According to HSE06-D3(BJ)//r²SCAN+rVV10 with a ωB97M-V cluster correction, the reaction O-Zr(MeCp)2(OMe)* + H2O → O-Zr(MeCp)2(OH)* + MeOH (co-reactant's ligand exchange; following O-H* + Zr(MeCp)2Me(OMe) → O-Zr(MeCp)2(OMe)* + CH4; the grafted Zr is bonded to one O of the surface) on α-cristobalite SiO$_{2}$(101) at a hydroxyl coverage of 4.9 nm⁻² (one OH per silanol Si) (calculated in a cell of 1.63 square nanometers) (remark: r2SCAN+rVV10 missed its lab check on barriers; a higher saddle may lie on the way) has an activation barrier (from the adsorbed state) of 0.82 eV, a transition-state energy (relative to the separated reactants) of 0.36 eV and a reverse barrier (from the adsorbed products) of 0.81 eV.